Computed values

r2SCAN + SOC + Boltzmann transport with a constant mean free path run on LaNi2Sn2 in P4/nmm, r2SCAN structure (remark: the same calculation in r2SCAN missed its lab check) finished: ordinary Hall coefficient R0 at 295 K in a weak field parallel to a (negative for electron-like carriers) = 1.40 ×10⁻¹⁰ m³/C, low-field ordinary Hall coeff. (295 K, B ∥ c, n-type negative) = -0.411 ×10⁻¹⁰ m³/C, direction-averaged ordinary low-field Hall coefficient RH at 295 K (negative for electrons) = 0.793 ×10⁻¹⁰ m³/C
PBEsol + Boltzmann transport with a constant relaxation time run on CoPdO2 delafossite, relaxed using the r2SCAN functional (remark: the same calculation in r2SCAN missed its lab check on Hall coefficients for a constant mean free path; the mean Hall coefficient's sign depends on the scattering that is assumed; so anisotropic that a polycrystal's value can lie far from the mean; numerically unsure, as it hardly conducts in one direction) finished: ordinary Hall coefficient R0 at 295 K in a weak field parallel to a (negative for electron-like carriers) = 14.0 ×10⁻¹⁰ m³/C, low-field ordinary Hall coeff. (295 K, B ∥ c, n-type negative) = -1.89 ×10⁻¹⁰ m³/C, direction-averaged ordinary low-field Hall coefficient RH at 295 K (negative for electrons) = 8.69 ×10⁻¹⁰ m³/C
PBEsol + Boltzmann transport with a constant mean free path run on HfSb2 in #58, r²SCAN meta-GGA geometry, axes labelled b, a, c from longest to shortest (remark: the same calculation in r2SCAN missed its lab check; the mean Hall coefficient's sign depends on the scattering that is assumed; so anisotropic that a polycrystal's value can lie far from the mean) finished: ordinary Hall coefficient R0 at 295 K in a weak field parallel to a (negative for electron-like carriers) = 39.8 ×10⁻¹⁰ m³/C, ordinary Hall coefficient R0 at 295 K in a weak field parallel to b (negative for electron-like carriers) = 22.9 ×10⁻¹⁰ m³/C, low-field ordinary Hall coeff. (295 K, B ∥ c, n-type negative) = -19.1 ×10⁻¹⁰ m³/C, direction-averaged ordinary low-field Hall coefficient RH at 295 K (negative for electrons) = 14.5 ×10⁻¹⁰ m³/C
LAK + Boltzmann transport with a constant mean free path run on RuSn2 in #140, relaxed using the r2SCAN functional (remark: the same calculation in r2SCAN missed its lab check; a component's sign depends on the scattering that is assumed) finished: ordinary Hall coefficient R0 at 295 K in a weak field parallel to a (negative for electron-like carriers) = 1.84 ×10⁻¹⁰ m³/C, low-field ordinary Hall coeff. (295 K, B ∥ c, n-type negative) = 1.29 ×10⁻¹⁰ m³/C, direction-averaged ordinary low-field Hall coefficient RH at 295 K (negative for electrons) = 1.66 ×10⁻¹⁰ m³/C
HSE06 + Boltzmann transport with a constant mean free path run on LiRhAl2 in #225, relaxed using the r2SCAN functional (remark: the same calculation in r2SCAN missed its lab check) finished: weak-field ordinary Hall coefficient at 295 K = 0.607 ×10⁻¹⁰ m³/C
r2SCAN + Boltzmann transport with electron-phonon scattering run on MgIn3 in Pm-3m (remark: this method missed its lab check on Hall coefficients for a constant mean free path; may not be converged; the functionals disagree on the Hall coefficient's sign) finished: weak-field ordinary Hall coefficient at 295 K = 0.088 ×10⁻¹⁰ m³/C, phonon-limited Hall mobility μH at 295 K = 1.1 cm2/V·s
r2SCAN + Boltzmann transport with a constant mean free path run on D022 Al3Hf in I4/mmm, r2SCAN structure (remark: this method missed its lab check; a component's sign depends on the scattering that is assumed) finished: ordinary Hall coefficient R0 at 295 K in a weak field parallel to a (negative for electron-like carriers) = 2.25 ×10⁻¹⁰ m³/C, low-field ordinary Hall coeff. (295 K, B ∥ c, n-type negative) = 2.66 ×10⁻¹⁰ m³/C, direction-averaged ordinary low-field Hall coefficient RH at 295 K (negative for electrons) = 2.39 ×10⁻¹⁰ m³/C
r2SCAN + SOC + Boltzmann transport with a constant mean free path run on TiRuGe in Ima2, r2SCAN structure, axes c < a < b (remark: the same calculation in r2SCAN missed its lab check; so anisotropic that a polycrystal's value can lie far from the mean) finished: ordinary Hall coefficient R0 at 295 K in a weak field parallel to a (negative for electron-like carriers) = -3.05 ×10⁻¹⁰ m³/C, ordinary Hall coefficient R0 at 295 K in a weak field parallel to b (negative for electron-like carriers) = 10.4 ×10⁻¹⁰ m³/C, low-field ordinary Hall coeff. (295 K, B ∥ c, n-type negative) = -12.4 ×10⁻¹⁰ m³/C, direction-averaged ordinary low-field Hall coefficient RH at 295 K (negative for electrons) = -1.69 ×10⁻¹⁰ m³/C
HSE06 + Boltzmann transport with a constant relaxation time run on La7Ir3 in #186, relaxed using the r2SCAN functional (remark: the same calculation in r2SCAN missed its lab check on Hall coefficients for a constant mean free path) finished: ordinary Hall coefficient R0 at 295 K in a weak field parallel to a (negative for electron-like carriers) = 7.11 ×10⁻¹⁰ m³/C, low-field ordinary Hall coeff. (295 K, B ∥ c, n-type negative) = 25.9 ×10⁻¹⁰ m³/C, direction-averaged ordinary low-field Hall coefficient RH at 295 K (negative for electrons) = 13.4 ×10⁻¹⁰ m³/C
r2SCAN + Boltzmann transport with a constant relaxation time run on WAs2 in #12, r²SCAN geometry, b < c < a setting (remark: this method missed its lab check on Hall coefficients for a constant mean free path; a component's sign depends on the scattering that is assumed; so anisotropic that a polycrystal's value can lie far from the mean) finished: direction-averaged ordinary low-field Hall coefficient RH at 295 K (negative for electrons) = -1.41 ×10⁻¹⁰ m³/C
PBEsol + Boltzmann transport with a constant relaxation time run on Zr5GeSb3 in #193, relaxed using the r2SCAN functional (remark: the same calculation in r2SCAN missed its lab check on Hall coefficients for a constant mean free path) finished: ordinary Hall coefficient R0 at 295 K in a weak field parallel to a (negative for electron-like carriers) = -24.3 ×10⁻¹⁰ m³/C, low-field ordinary Hall coeff. (295 K, B ∥ c, n-type negative) = -11.7 ×10⁻¹⁰ m³/C, direction-averaged ordinary low-field Hall coefficient RH at 295 K (negative for electrons) = -20.1 ×10⁻¹⁰ m³/C
LAK + Boltzmann transport with a constant relaxation time run on Hf2Zn in #139, relaxed using the r2SCAN functional (remark: the same calculation in r2SCAN missed its lab check on Hall coefficients for a constant mean free path) finished: ordinary Hall coefficient R0 at 295 K in a weak field parallel to a (negative for electron-like carriers) = -3.11 ×10⁻¹⁰ m³/C, low-field ordinary Hall coeff. (295 K, B ∥ c, n-type negative) = -1.81 ×10⁻¹⁰ m³/C, direction-averaged ordinary low-field Hall coefficient RH at 295 K (negative for electrons) = -2.68 ×10⁻¹⁰ m³/C
r2SCAN + Boltzmann transport with a constant mean free path run on WC-type ZrTe, relaxed using the r2SCAN functional (remark: this method missed its lab check; its Fermi surface is small, so slight doping could change this greatly; a component's sign depends on the scattering that is assumed) finished: ordinary Hall coefficient R0 at 295 K in a weak field parallel to a (negative for electron-like carriers) = 156 ×10⁻¹⁰ m³/C, low-field ordinary Hall coeff. (295 K, B ∥ c, n-type negative) = -2.28 ×10⁻¹⁰ m³/C, direction-averaged ordinary low-field Hall coefficient RH at 295 K (negative for electrons) = 103 ×10⁻¹⁰ m³/C
LAK + Boltzmann transport with a constant mean free path run on antiperovskite Ti3InC in Pm-3m, r2SCAN structure (remark: the same calculation in r2SCAN missed its lab check) finished: weak-field ordinary Hall coefficient at 295 K = 2.29 ×10⁻¹⁰ m³/C
r2SCAN + SOC + Boltzmann transport with a constant mean free path run on LaAlGe in #109, relaxed using the r2SCAN functional (remark: the same calculation in r2SCAN missed its lab check) finished: ordinary Hall coefficient R0 at 295 K in a weak field parallel to a (negative for electron-like carriers) = -17.4 ×10⁻¹⁰ m³/C, low-field ordinary Hall coeff. (295 K, B ∥ c, n-type negative) = 32.4 ×10⁻¹⁰ m³/C, direction-averaged ordinary low-field Hall coefficient RH at 295 K (negative for electrons) = -0.770 ×10⁻¹⁰ m³/C
HSE06 + Boltzmann transport with a constant relaxation time run on SrCu2Sn2 in #12, r²SCAN geometry, b < c < a setting (remark: the same calculation in r2SCAN missed its lab check on Hall coefficients for a constant mean free path) finished: direction-averaged ordinary low-field Hall coefficient RH at 295 K (negative for electrons) = 1.64 ×10⁻¹⁰ m³/C
r2SCAN + SOC + Boltzmann transport with a constant mean free path run on ZrTiAs in I4/mmm, r2SCAN structure (remark: the same calculation in r2SCAN missed its lab check; so anisotropic that a polycrystal's value can lie far from the mean) finished: ordinary Hall coefficient R0 at 295 K in a weak field parallel to a (negative for electron-like carriers) = 11.3 ×10⁻¹⁰ m³/C, low-field ordinary Hall coeff. (295 K, B ∥ c, n-type negative) = 3.19 ×10⁻¹⁰ m³/C, direction-averaged ordinary low-field Hall coefficient RH at 295 K (negative for electrons) = 8.60 ×10⁻¹⁰ m³/C
r2SCAN + Boltzmann transport with a constant mean free path run on PdBe5 in #216, relaxed using the r2SCAN functional (remark: this method missed its lab check) finished: weak-field ordinary Hall coefficient at 295 K = 7.37 ×10⁻¹⁰ m³/C
PBEsol + Boltzmann transport with a constant mean free path run on RhSn2 in Cmce, r2SCAN structure, axes b < c < a (remark: the same calculation in r2SCAN missed its lab check; so anisotropic that a polycrystal's value can lie far from the mean) finished: ordinary Hall coefficient R0 at 295 K in a weak field parallel to a (negative for electron-like carriers) = 0.047 ×10⁻¹⁰ m³/C, ordinary Hall coefficient R0 at 295 K in a weak field parallel to b (negative for electron-like carriers) = 9.69 ×10⁻¹⁰ m³/C, low-field ordinary Hall coeff. (295 K, B ∥ c, n-type negative) = 7.17 ×10⁻¹⁰ m³/C, direction-averaged ordinary low-field Hall coefficient RH at 295 K (negative for electrons) = 5.63 ×10⁻¹⁰ m³/C
r2SCAN + SOC + Boltzmann transport with a constant relaxation time run on Lu2Ni2In in #65, r²SCAN meta-GGA geometry, axes labelled b, a, c from longest to shortest (remark: the same calculation in r2SCAN missed its lab check on Hall coefficients for a constant mean free path; a component's sign depends on the scattering that is assumed; so anisotropic that a polycrystal's value can lie far from the mean) finished: ordinary Hall coefficient R0 at 295 K in a weak field parallel to a (negative for electron-like carriers) = -3.63 ×10⁻¹⁰ m³/C, ordinary Hall coefficient R0 at 295 K in a weak field parallel to b (negative for electron-like carriers) = 0.031 ×10⁻¹⁰ m³/C, low-field ordinary Hall coeff. (295 K, B ∥ c, n-type negative) = -1.44 ×10⁻¹⁰ m³/C, direction-averaged ordinary low-field Hall coefficient RH at 295 K (negative for electrons) = -1.68 ×10⁻¹⁰ m³/C
PBEsol + Boltzmann transport with a constant relaxation time run on Lu2Pd2In in #127, relaxed using the r2SCAN functional (remark: the same calculation in r2SCAN missed its lab check on Hall coefficients for a constant mean free path) finished: ordinary Hall coefficient R0 at 295 K in a weak field parallel to a (negative for electron-like carriers) = -1.03 ×10⁻¹⁰ m³/C, low-field ordinary Hall coeff. (295 K, B ∥ c, n-type negative) = -3.17 ×10⁻¹⁰ m³/C, direction-averaged ordinary low-field Hall coefficient RH at 295 K (negative for electrons) = -1.75 ×10⁻¹⁰ m³/C
r2SCAN + Boltzmann transport with a constant mean free path run on ZrCuGa in #194, relaxed using the r2SCAN functional (remark: this method missed its lab check; the lattice has imaginary phonons at 295 K in one or more functionals) finished: ordinary Hall coefficient R0 at 295 K in a weak field parallel to a (negative for electron-like carriers) = 0.728 ×10⁻¹⁰ m³/C, low-field ordinary Hall coeff. (295 K, B ∥ c, n-type negative) = 4.68 ×10⁻¹⁰ m³/C, direction-averaged ordinary low-field Hall coefficient RH at 295 K (negative for electrons) = 2.04 ×10⁻¹⁰ m³/C
HSE06 + Boltzmann transport with a constant mean free path run on Lu3BC3 in #63, crystal structure from r²SCAN, cell edges a, b, c in order of increasing length (remark: the same calculation in r2SCAN missed its lab check) finished: ordinary Hall coefficient R0 at 295 K in a weak field parallel to a (negative for electron-like carriers) = -45.1 ×10⁻¹⁰ m³/C, ordinary Hall coefficient R0 at 295 K in a weak field parallel to b (negative for electron-like carriers) = -41.0 ×10⁻¹⁰ m³/C, low-field ordinary Hall coeff. (295 K, B ∥ c, n-type negative) = 59.9 ×10⁻¹⁰ m³/C, direction-averaged ordinary low-field Hall coefficient RH at 295 K (negative for electrons) = -8.75 ×10⁻¹⁰ m³/C
HSE06 + Boltzmann transport with a constant mean free path run on LaNi9Si2 in #141, relaxed using the r2SCAN functional (remark: the same calculation in r2SCAN missed its lab check; so anisotropic that a polycrystal's value can lie far from the mean) finished: ordinary Hall coefficient R0 at 295 K in a weak field parallel to a (negative for electron-like carriers) = 1.12 ×10⁻¹⁰ m³/C, low-field ordinary Hall coeff. (295 K, B ∥ c, n-type negative) = 3.34 ×10⁻¹⁰ m³/C, direction-averaged ordinary low-field Hall coefficient RH at 295 K (negative for electrons) = 1.86 ×10⁻¹⁰ m³/C